DFT results

At the DFT-PBEsol level, orthorhombic Cu$_4$Bi$_4$Hf$_2$O$_8$SeS$_3$ [Amm2, No. 38] (remark: doubtful: the cell and its end members may not have kept one structure) shows an energy of mixing from Cu2Bi2HfO4Se2 and Cu2Bi2HfO4S2 in the I4/mmm structure of 1.536 meV/atom.
At the HISS level, rhombohedral titanium molybdenum carbide TiMoC [R3m, No. 160] shows a density of states within about 0.2 eV of the Fermi level of 0.464 states/eV per atom and a mean Fermi velocity of 2.889 10⁵ m/s.
According to DFT-r2SCAN, monoclinic barium titanium vanadium oxide BaTiV$_2$O$_8$ [C2/m, No. 12] has a lattice constant a of 8.750 Å, a lattice constant b of 5.576 Å and a lattice constant c of 7.577 Å.
At the DD-RSH-CAM level, a neutral Sb vacancy (site 2 of 2) in Cs4Sb2O5 [Cm] (44-atom cell) shows a theoretical gap between filled and empty levels of 2.398 eV, a net spin moment of the cell of 3 μB and a largest spin moment on one atom of 0.776 μB.
According to DFT-r2SCAN, monoclinic V-Cu-Au compound V$_2$Cu$_3$Au [Pm, No. 6] has a density of states within about 0.4 eV of the Fermi level of 0.738 states/eV per atom.
At the DFT-r2SCAN level, Cu on the Ni site (Cu$_\text{Ni}$) in cubic Ni-Al compound NiAl$_7$ [Fm-3m, No. 225] (1 out of 4) shows a lattice constant a of 7.818 Å, a mean distance from the doped site to its 12 nearest neighbours of 2.800 Å and a change in volume per atom of 0.711 %.
At the DFT-PBEsol level, Co on the Rh site (Co$_\text{Rh}$) in cubic Ti-Rh compound Ti$_5$Rh$_3$ [Im-3m, No. 229] (1 out of 12) shows a density of states within about 0.4 eV of the Fermi level of 1.071 states/eV per atom.
According to SevenNet-l3i5 (machine-learned potential), orthorhombic rubidium scandium fluoride RbSc$_2$F$_7$ [Cmmm, No. 65] has a formation energy of -3.81 eV per atom.
According to HSE06+BSE, monoclinic calcium tungsten oxide Ca$_2$WO$_5$ [C2, No. 5] has a binding energy of the lowest direct exciton of 1.732 eV, an energy of the lowest bright exciton of 3.608 eV and a refractive index at 589 nm with excitons of 2.059.
According to DFT-r2SCAN, In on the Cd site (In$_\text{Cd}$) (site 1 of 2) in orthorhombic Cd$_3$HgSe$_2$Te$_2$ [Amm2, No. 38] (8.33% In-doped) has a theoretical widest gap near the Fermi level of 0.270 eV and a theoretical gap between filled and empty levels of 0.000 eV.
At the DFT-r2SCAN level, the (010) surface of Y2CrMnO6 [P21/c] (8.5 Å film) (remark: not the ground state) shows an electron affinity of 3.73 eV.
At the DFT-HSE06 level, monoclinic Ba$_2$Pt$_2$Ga$_2$SnPbGe$_2$ [C2, No. 5] shows a volume of 23.9 Å³ per atom.
At the BLYP level, a neutral Sb-site vacancy (V$_\text{Sb}$) in half-Heusler NiMnSb (24-atom cell, μ$_i$ = μ$_i$(pure element)) (remark: doubtful: it includes the strain energy of another functional's geometry) shows a formation energy of 2.72 eV.
According to DFT (LDA), monoclinic scandium indium gallium nitride Sc$_3$InGa$_2$N$_6$ [Pm, No. 6] has a theoretical widest gap near the Fermi level of 0.699 eV and a theoretical gap between filled and empty levels of 0.699 eV.
According to DFT-PBEsol, the (0 0 1) surface of tetragonal V-Mo compound VMo$_2$ [I4/mmm, No. 139] (thickness t = 9.2 Å) has a work function of 4.14 eV.
At the DFT-PBEsol level, the (1 1 0) surface of tetragonal Pt-Pd-Ag compound PtPd$_5$Ag$_4$ [P4/mmm, No. 123] (thickness t = 7.9 Å) shows a surface energy of 1.60 J/m².